compound  space group  case  method  theoretical minimum direct band gap [eV]  expt.
Ge5SiAsP5  Cm, No. 8  freestanding sheet, 1L  HSE06@PBE  2.413  -
orthorhombic Sb2Se3  -  -  HSE06@PBE  1.283  smallest direct gap = 1.17 eV (orthorhombic, 298 K)
SnGeSi4  Cm, No. 8  -  DFT-HSE06  1.244  -
(111)-oriented Cu2O surface  Pn-3m, No. 224  thickness t = 9.9 Å  DFT-HSE06  1.837  bulk Cu2O (cuprite, Pn-3m): band gap = 2.1 eV
(010)-oriented HfSiO4 surface  Cmmm, No. 65  thickness t = 9.7 Å  HSE06@PBE  3.145  -
Y2CSe  -  (11-20)-oriented film, about 7 Å thick, orientation given in the ordered crystal's axes, with tellurium in place of the outermost selenium  DFT-PBEsol  0.822  -
(100)-oriented Cd2ZnTe3 surface  I-4m2, No. 119  thickness t = 9.1 Å  HSE06@PBE  2.092  -
(001)-oriented rock-salt PbTe surface  -  thickness t = 9.7 Å  DFT-HSE06  1.200  bulk PbTe (rocksalt, Fm-3m): smallest direct gap = 0.32 eV (300 K)